{"formula": "MgZnC", "sg": "P4222", "xc": "vdW-DF3-opt1", "ΔEf [eV per atom]": 0.38}
{"formula": "Sc2NiAlO6", "sg": "R3", "xc": "GGA-PBEsol", "ΔEf [eV per atom]": -2.73}
{"formula": "NbSe2 (niobium(IV) selenide)", "sg": "P63mc", "xc": "MACE-MPA-0 (machine-learned potential)", "remark": "doubtful: it includes the strain energy of another functional's geometry", "ΔEf [eV per atom]": -0.86}
{"formula": "Cu4Ga2N", "sg": "I41/amd", "xc": "PET-MAD-S 1.6 (machine-learned potential)", "remark": "doubtful: it relaxed to a cell whose proportions differ from the given one's by over 8%", "ΔEf [eV per atom]": 0.18}
{"formula": "CdGa4Sb4Se", "sg": "R3m", "xc": "r²SCAN", "ΔEf [eV per atom]": -0.32}
{"formula": "Fe5Ge", "sg": "P4/mmm", "xc": "MS1", "ΔEf [eV per atom]": -0.04}
{"formula": "SrCu2Se4", "sg": "I41/a", "xc": "r²SCAN", "ΔEf [eV per atom]": -0.69}
{"formula": "TiTaMoIr", "sg": "F-43m", "xc": "GGA-PBEsol", "ΔEf [eV per atom]": -0.58}
{"formula": "Zr2FeAl3", "sg": "P63/mmc", "xc": "GGA-PBEsol", "remark": "not the ground state", "ΔEf [eV per atom]": -0.48}
{"formula": "Cu2CdSiS3Se", "sg": "Cm", "xc": "GGA-PBEsol", "ΔEf [eV per atom]": -0.50}
{"formula": "Cd2Zn2STe3", "sg": "R3m", "xc": "GGA-PBEsol", "ΔEf [eV per atom]": -0.39}
{"formula": "TaAg4", "sg": "C2/m", "xc": "GGA-PBEsol", "ΔEf [eV per atom]": 0.32}